Simulation summary

1. α-aluminum(III) oxide (space group R-3c), Al-site P (P_Al), direction-averaged, defect charge +2, carrier-phonon scattering not included: r2SCAN + T-matrix and Boltzmann transport (remark: this method missed its lab check on dopants that give free carriers; the defect's scattering is probably a little low) number density of defects degrading the 300 K lattice thermal conductivity by 10% 8.8e+19 per cm³
2. gas-phase reaction Mo(NtBu)2(OH)2 → Mo(NtBu)2(OH) + OH: PBE0-D3(BJ) Mo-O internuclear distance to the outgoing ligand in the undissociated reactant 1.909 Å, Σ(Wiberg-Mayer bond orders) to the leaving ligand 0.81, compliance-based force constant of the bond that breaks 353 N/m, Bader charge of the leaving ligand in the reactant -0.57 e, unrelaxed electronic dissociation energy 453 kJ mol⁻¹